Calculated properties

An isolated sheet of trigonal Ge2Sb2Se5 in P-3m1 (1-layer-thick film) was studied in LDA (remark: doubtful: it includes the strain energy of another functional's geometry), where its heat of formation equals -0.21 eV per atom.
MgScAlO4 in R3m was studied in SevenNet-l3i5 (machine-learned potential), where its heat of formation equals -3.10 eV per atom.
orthorhombic FeCoPtNi in Pmmm was studied in BLYP (remark: doubtful: it includes the strain energy of another functional's geometry), where its heat of formation equals -0.08 eV per atom.
Sn2SiGe3 in Cm was studied in PBE (remark: doubtful: it includes the strain energy of another functional's geometry), where its heat of formation equals 0.10 eV per atom.
Within PET-OMat-S (machine-learned potential), orthorhombic Pb5Sn2S4Se3 in Imm2 is found to have a heat of formation of -0.51 eV per atom.
orthorhombic TaNbV4N6 in Amm2 was studied in PET-OMAD-S (machine-learned potential), where its heat of formation equals -1.28 eV per atom.
An isolated sheet of Hf4Te7Se was studied in PBE, where its heat of formation equals -0.89 eV per atom.
Within PBE, rhombohedral NbTi3C4 in R-3m is found to have a heat of formation of -0.84 eV per atom.
orthorhombic MgTi2O4 in Cmcm was studied in PBE, where its heat of formation equals -2.80 eV per atom.
Ni3In2Sb2 in Cm was studied in r2SCAN (remark: doubtful: it includes the strain energy of another functional's geometry), where its heat of formation equals -0.19 eV per atom.
monoclinic WMoTe4 in Cm was studied in PBE (remark: doubtful: it includes the strain energy of another functional's geometry), where its heat of formation equals -0.12 eV per atom.
trigonal Cu3InGa2S3Se3 in P31m was studied in PW91 (remark: doubtful: it includes the strain energy of another functional's geometry), where its heat of formation equals -0.41 eV per atom.